First-principles data

* amorphous InGaZnO₄ quenched at 3 K/ps, Ga atom (bonded to 6 O at 1.95 to 2.05 Å), melt-quench model no. 5, without defects: HSE06 on r²SCAN geometries (remark: such values missed their lab check; a learned potential made the glass; the sign means little, as η is near 1) ⁷¹Ga quadrupolar coupling constant C_Q -7.7 MHz
* amorphous Ga₂O₃, Ga atom (bonded to 5 O; 3.55 Å from the defect) at an O vacancy (charge +2; the missing O was bonded to 4 Ga; nearest metals Ga at 2.1 Å, Ga at 2.2 Å, Ga at 2.3 Å, Ga at 2.4 Å and Ga at 3.3 Å): r2SCAN meta-GGA (remark: such values missed their lab check; a learned potential made the glass) ⁷¹Ga quadrupolar coupling constant C_Q 9.9 MHz, quadrupole asymmetry parameter η 0.45
* amorphous mixed oxide of indium, gallium and zinc in the atomic proportions 1:2:1, Ga atom (bonded to 4 O; 3.71 Å from the defect) at interstitial H (charge -1; as a hydroxyl; nearest metals In at 2.6 Å, Ga at 2.6 Å, In at 2.6 Å, Ga at 2.9 Å and Ga at 3.3 Å): LAK on r²SCAN geometries (remark: such values missed their lab check; a learned potential made the glass; metals trap two of the electrons, and in HSE06 such forms are almost never as stable as charge +1; includes a lasting rearrangement of the glass) ⁷¹Ga quadrupolar coupling constant C_Q -16.5 MHz
* amorphous mixed oxide of indium, gallium and zinc in the atomic proportions 2:1:3, Ga atom (neighbours O at 1.89, 1.90, 2.02 and 2.02 Å; H at 1.68 Å; nearest metal Zn at 2.72 Å; 1.68 Å from the defect) at interstitial H (charge -1; as H on metal; nearest metals Ga at 1.7 Å, Zn at 2.0 Å, Zn at 2.4 Å, Zn at 2.8 Å and Zn at 3.2 Å): r2SCAN meta-GGA (remark: such values missed their lab check; a learned potential made the glass; usually not the lowest form at this charge) ⁷¹Ga quadrupolar coupling constant C_Q 25.9 MHz, quadrupole asymmetry parameter η 0.39